Simulation summary

Formula	Space group	System	Theory	Remark	Equilibrium activation energy Q for diffusion via N vacancies in the Ta-rich limit, measured from its lowest-energy site [eV]	Equilibrium activation energy for diffusion by the N vacancy mechanism, relative to its most stable site (N-rich limit) [eV]
tantalum mononitride (TaN)	P-6m2	solute Sn atoms, rich limits set by the pure elements or spontaneous vacancies, ignoring other compounds	PBEsol on r2SCAN geometries	the same calculation in r2SCAN missed its lab check; may not be converged with the cell's size; this route is in doubt	10.46	18.47